Computed values

Crystal; Space group; Case; Theory; Remark; Result
a single Zr adatom on Pt(111); -; -; transition-state theory on r2SCAN+rVV10; "this method missed its lab check on barriers; the program warned about an electronic state"; "adatom hop rate per path along the easy diffusion direction at 25 °C 1.9e+09 s⁻¹; adatom hop rate per path along the easy diffusion direction at 100 °C 8.2e+09 s⁻¹; adatom hop rate per path along the easy diffusion direction at 250 °C 4.4e+10 s⁻¹; adatom hop rate per path along the easy diffusion direction at 400 °C 1.1e+11 s⁻¹"
second transition state in the aqueous cleavage of the Si-P bond of SiH2(OH)-PH2 (a cluster model of phosphorus-doped silicon) by F⁻ with NH4⁺; -; "3 further explicit waters, etchant at 1 mol/L, its parts already together, associative path; at this point: Si-P breaks"; ωB97M-V/SMD//B3LYP-D4; -; "WBI of the Si–P bond to the leaving group 0.25; partial charge on the central Si from IAO population analysis 1.35 e; intrinsic atomic orbital (IAO) charge of the departing phosphorus -0.60 e"
HfZrO₄; Pc, No. 7; Ta_Hf, M_tot = 1 μ_B at q = 0, M_tot = 2 μ_B at q = -1; r2SCAN; such values missed their lab check; "lattice relaxation energy in charge state 0, starting from the relaxed structure of charge state -1 0.71 eV; Huang–Rhys factor for lattice relaxation after the charge-state change -1 → 0, evaluated in charge state 0 14; effective phonon energy at charge 0, 0/-1 configuration coordinate 42 meV; effective phonon energy at charge -1, 0/-1 configuration coordinate 37 meV"
4H-SiC; P63mc; Si on C's site next to interstitial O, 4H polytype, charge +1, spin 1/2, on the quasi-cubic site of C, about C1 symmetry; DD-PBE0 on HSE06 geometries; this charge is never the stable one; "sum of C atomic spin populations 0.28 electrons; sum of O atomic spin populations 0.08 electrons; sum of Si atomic spin populations 0.65 electrons"